Calculated properties

Within optPBE-vdW, cubic MnFeAl$_{2}$ (No. 225) is found to have an atomic volume of 12 Å³ per atom.
monoclinic NaHCl$_{2}$ (No. 12) was studied in PBEsol, where its atomic volume equals 23 Å³ per atom.
Br substituting for Se in tetragonal ordered CdS$_{0.5}$Se$_{0.5}$ (No. 115) (1/8 substitution) was studied in EV93, where its calculated largest E$_{g}$ near the Fermi energy equals 1.403 eV and its calculated energy separation between the highest filled and lowest empty states equals 0.000 eV.
the tetragonal MgPt$_{5}$Ag$_{2}$ (100) surface (No. 139) (t$_{film}$ = 7.9 Å) was studied in HSE06, where its calculated E$_{g}$ equals 0.0 eV.
Within SOGGA11, I substituting for Te (next to 4 Hg) in CdHgSeTe (P-4m2) (1 in 8) is found to have a substitution energy of 0.4 eV.
Within PBEsol, triclinic ordered Rb$_{0.25}$K$_{0.75}$Cl$_{2}$ (No. 1) is found to have a Rb–neighbour distance averaged over the 7 closest atoms of 3.250 Å.
Within r²SCAN+SOC, the hexagonal LaIr (10$\bar{1}$0) surface (No. 194) (t$_{film}$ = 3.8 Å) is found to have a surface energy per unit area of 1.1 J/m^2.
Within AM05, Pd substituting for Ag in chalcopyrite AgAlSe$_{2}$ (1/10 substitution) (remark: doubtful: it includes the strain energy of another functional's geometry) is found to have a substitution energy of 0.9 eV.
Within mBEEF, the orthorhombic FrHPo (010) surface (No. 38) (t$_{film}$ = 12.5 Å) (remark: doubtful: it includes the strain energy of another functional's geometry) is found to have a surface energy per unit area of 0.1 J/m^2.
the tetragonal MnAg$_{3}$S$_{4}$ (100) surface (No. 121) (t$_{film}$ = 5.6 Å) was studied in LDA, where its electron affinity (EA) equals 5.3 eV.
Within PBEsol, orthorhombic Cu$_{2}$ZnGeSe$_{4}$ (No. 42) is found to have an a of 7.868 Å, a b-axis length of 7.874 Å, a lattice parameter c of 11.09 Å, a theoretical density of 5.617 g/cm3, a ⟨d$_{NN}$⟩ of 2.389 Å and a Ge–neighbour distance averaged over the 4 closest atoms of 2.422 Å. As measured, Cu2ZnGeSe4 (stannite, I-42m) has a density of 5.48 g/cm³ (pycnometry).
orthorhombic Ti$_{6}$CrMn$_{2}$Ir$_{3}$ (No. 65) was studied in PBEsol, where its formation enthalpy equals -0.7 eV atom⁻¹.
Within r²SCAN+rVV10, the orthorhombic V$_{5}$Ir (100) surface (No. 65) (t$_{film}$ = 4.3 Å) is found to have a WF of 4.7 eV.
monoclinic CaY$_{3}$Ni$_{8}$ (No. 8) was studied in LDA, where its density of states within about 0.4 eV of the Fermi energy equals 0.791 states/eV per atom.
A sheet of W2S2SeTe (Cm) (2 layers) was studied in r²SCAN+D3(BJ) (remark: doubtful), where its electron affinity (EA) equals 5.1 eV.
Within N12-SX, the trigonal MgCd$_{3}$STe$_{3}$ (11$\bar{2}$0) surface (No. 156) (t$_{film}$ = 4.5 Å) is found to have a calculated direct band gap of 3.305 eV.
monoclinic VMo$_{4}$ (No. 12) was studied in PBEsol (remark: without LO-TO splitting), where its ω$_{max}$(Γ) equals 267 1/cm.
Within r2SCAN, the hexagonal La$_{6}$AlTe$_{2}$ (10$\bar{1}$0) surface (No. 189) (t$_{film}$ = 14.9 Å) is found to have a WF of 2.9 eV.
Within PBEsol, Hf substituting for Hg in stannite Cu$_{2}$HgSiTe$_{4}$ (1/5 substitution) (remark: doubtful) is found to have a total spin moment per cell of 0.500 Bohr magnetons and a maximum local spin moment of 0.216 Bohr magnetons.
Neutral antisite S on the P sublattice in a sheet of CaPS$_{3}$ (supercell of 40 atoms) was studied in PBEsol, where its calculated largest E$_{g}$ near the Fermi energy equals 1.391 eV and its calculated energy separation between the highest filled and lowest empty states equals 0.398 eV.
A 2D sheet of orthorhombic InAlS$_{3}$ (No. 36) (3L) was studied in LDA, where its electron affinity (EA) equals 5.0 eV.
A neutral vacant Zn site (site 1 of 2) in monoclinic MgCdZn$_{2}$Te$_{4}$ (No. 6) (supercell of 32 atoms) was studied in DD-r²SCANH (remark: doubtful), where its total spin moment per cell equals 2 Bohr magnetons.
Within HSE06, the orthorhombic ScAlGe (100) surface (No. 63) (t$_{film}$ = 9.8 Å) is found to have a density of states within about 0.2 eV of the Fermi energy of 0.333 states/eV per atom.
Within r²SCAN+rVV10, Pt substituting for Pd (next to 4 Cu, 5 Pd and 3 Y) in orthorhombic Y$_{2}$Pd$_{5}$Cu$_{5}$ (No. 47) (1/10 substitution) is found to have a density of states within about 0.4 eV of the Fermi energy of 0.309 states/eV per atom.
TaNb2Ge2 (P4/mbm) was studied in LDA (VWN), where its density of states within about 0.4 eV of the Fermi energy equals 0.561 states/eV per atom.
the orthorhombic HfCoAl$_{2}$ (001) surface (No. 63) (t$_{film}$ = 16.5 Å) was studied in HISS (remark: doubtful: it includes the strain energy of another functional's geometry), where its surface energy per unit area equals 2.3 J/m^2.
Within rev-vdW-DF2, the hexagonal RhAl$_{3}$ (0001) surface (No. 194) (t$_{film}$ = 11.6 Å) (remark: doubtful: it includes the strain energy of another functional's geometry) is found to have a surface energy per unit area of 1.5 J/m^2.
tetragonal Sr$_{2}$CaBN$_{3}$ (No. 123) was studied in r2SCAN, where its atomic volume equals 17 Å³ per atom.
Within PBEsol, the monoclinic Pd$_{5}$Au (010) surface (No. 12) (t$_{film}$ = 4.1 Å) is found to have a WF of 4.7 eV.
Within BLYP, the rhombohedral SrAgBi (11$\bar{2}$0) surface (No. 166) (t$_{film}$ = 5.0 Å) is found to have a density of states within about 0.2 eV of the Fermi energy of 0.117 states/eV per atom.
trigonal Ti$_{2}$AgAl$_{3}$ (No. 156) was studied in EAM (force field), where its Voigt–Reuss–Hill shear modulus equals 23.49 GPa, its E$_{VRH}$ equals 64.28 GPa, its second-order elastic constant C$_{11}$ equals 123.6 GPa, its second-order elastic constant C$_{12}$ equals 68.07 GPa, its second-order elastic constant C$_{13}$ equals 56.46 GPa and its second-order elastic constant C$_{33}$ equals 123.7 GPa.
Within PBEsol, trigonal BaRu$_{2}$O$_{6}$ (No. 162) is found to have a formation enthalpy of -1.5 eV atom⁻¹.